Ir3V (I4/mmm, No. 139) was studied in r2SCAN, where its near-Fermi-level density of states (DOS, window half-width ≈ 0.2 eV) equals 0.680 states/eV per atom and its mean Fermi velocity ⟨vF⟩ equals 4.316 10⁵ m/s.
Within PBEsol, Ga4P3Sb (R3m, No. 160) is found to have an E_f of -0.28 eV atom⁻¹.
Within MACE-MPA-0 (machine-learned potential), GeSi (P-3m1, No. 164) is found to have a G_VRH of 44.84 GPa, a VRH Young's modulus of 112.9 GPa, a C11 of 142.0 GPa, a C12 of 54.07 GPa, a C13 of 38.12 GPa and a C33 of 157.3 GPa.
Bi2FeAlO6 (R3) (-0.5% uniaxial strain along [0001]) was studied in MACE-MPA-0 (machine-learned potential) (remark: not the ground state), where its cell volume per atom equals 12.3 Å³ per atom.
Within PW91, Li16N8OTa2 (R-3, No. 148) is found to have a CBM effective mass of 0.81 m0.
In4SSe3 (P3m1, No. 156) was studied in PBEsol+D3, where its hole effective mass (harmonic mean over directions) equals 0.147 m0.
MgSSe4Zn4 (Imm2, No. 44) was studied in PBE+D3(BJ), where its cell volume per atom equals 22.8 Å³ per atom.
Within PBEsol, AgAl4Ni3 (Cmmm, No. 65) (-1.5% biaxial strain in the (001) plane) is found to have a unit cell dimension a of 5.970 Å, a lattice constant b of 11.66 Å, a lattice parameter c of 2.898 Å, a density of 6.453 g/cm³, an average distance from each atom to its closest neighbor of 2.508 Å and a shortest center-to-vertex distance in the Ni coordination polyhedron of 2.479 Å.
Within PBEsol, CHfMo (P31m, No. 157) is found to have a calculated Eg of 0.00 eV.
O4SiTi (P-42_1m, No. 113) was studied in LDA, where its hole effective mass (harmonic mean over directions) equals 1.846 m0.
Within r2SCAN, YIn2AlO6 (R3) is found to have a hole effective mass (harmonic mean over directions) of 2.027 m0.
MnTe2Zn (R-3m, No. 166) (+1.6% uniaxial strain along [0001]) was studied in PBEsol, where its mean ε_trans equals -0.665 %.
A sheet of Hf2ZrTaSe8 (+1% uniaxial strain in its plane, at right angles to a shortest lattice vector) was studied in WC, where its work function φ equals 5.14 eV.
Measurements on HfO3Sr (Pnma) find a formation enthalpy of -426.26 kcal/mol (298 K). Within SevenNet-l3i5 (machine-learned potential), cubic HfO3Sr is found to have an E_f of -3.37 eV atom⁻¹.
Within PET-OMat-S (machine-learned potential), vacancy-ordered double perovskite Cl6Cs2W is found to have a bulk modulus B0 of 9 GPa.
Within LDA, Ge2STe (Pm, No. 6) (+1.6% biaxial strain in the (001) plane) is found to have a ΔE vs. the undeformed cell of 4.088 meV per atom and an average in-plane normal stress (+ tensile, − compressive) of 1.703 GPa.
Hf2NbTiO8 (P-4m2) was studied in PET-OMat-S (machine-learned potential) (remark: without LO-TO splitting), where its top zone-centre optical mode equals 669 cm-1.
In2N5Sc2Y (Cmcm, No. 63) was studied in PBEsol, where its hole effective mass (harmonic mean over directions) equals 0.362 m0 and its configurational energy (I4mm ordering taken as zero) equals -1.591 meV per atom.
In the lab, AlO4P (P3121) shows a formation enthalpy of -1734 kJ/mol (hexagonal, 298.15 K). α-AlO4P was studied in MACE-MPA-0 (machine-learned potential), where its E_f equals -2.83 eV atom⁻¹.
Cs2NbO6Ta (Pmm2, No. 25) (-3.6% biaxial strain in the (001) plane, other dimensions held) was studied in r2SCAN (remark: doubtful), where its hole effective mass (harmonic mean over directions) equals 1.502 m0.
TiCoNiSi6 (P3m1) (+2% uniaxial strain along [11-20], other dimensions held) was studied in PBE, where its average distance from each atom to its closest neighbor equals 2.340 Å, its shortest center-to-vertex distance in the Ti coordination polyhedron equals 2.618 Å and its first-shell Ti bond distance (max.) equals 2.855 Å.
Cd2MgS5Zn2 (R3m, No. 160) (at 2 GPa) was studied in PBE, where its unit cell dimension a equals 3.966 Å, its lattice parameter c equals 49.12 Å, its density equals 4.021 g/cm³, its average distance from each atom to its closest neighbor equals 2.397 Å, its shortest center-to-vertex distance in the S coordination polyhedron equals 2.327 Å and its first-shell S bond distance (max.) equals 2.528 Å.
CdSe3TeZn3 (Cm, No. 8) was studied in MACE-MPA-0 (machine-learned potential), where its cell volume per atom equals 26.8 Å³ per atom.
Within RPBE, La4O4SSe (P2/m, No. 10) is found to have a hole effective mass (harmonic mean over directions) of 1.320 m0.
FeB-type BMn was studied in PBEsol, where its first-shell Mn bond distance (max.) equals 2.196 Å.
Within r2SCAN, CdZnTe2 (Cm) is found to have an average distance from the Te site to its 4 nearest neighbors of 2.747 Å.
Within LDA, C4NbSi2Ta (P3m1, No. 156) (P3m1 order with 20% unlike pairs) (remark: doubtful: it includes the strain energy of another functional's geometry) is found to have an E_f of 0.02 eV atom⁻¹.
Within PBE0, Hg6SSe2Te3 (P3m1) (remark: doubtful: the k-mesh, or the interpolation on it, may be too coarse) is found to have a calculated lowest direct bandgap of 0.543 eV.
AlGaN2 (P3m1, No. 156) (+2.4% biaxial strain in the (0001) plane) was studied in PBE, where its cell volume per atom equals 11.7 Å³ per atom.
Within PBE+D3(BJ), GaSb3Se3Te3 (Cm, No. 8) is found to have a cell volume per atom of 29.8 Å³ per atom.
CdPbTe2 (P3m1, No. 156) was studied in WC (remark: doubtful: it includes the strain energy of another functional's geometry), where its E_f equals -0.22 eV atom⁻¹.
Within MACE-MPA-0 (machine-learned potential), HgSSeZn (R3m, No. 160) (+1% uniaxial strain along [11-20]) is found to have a ΔE vs. the undeformed cell of 0.403 meV per atom and a uniaxial stress (+ tensile, − compressive) of 0.510 GPa.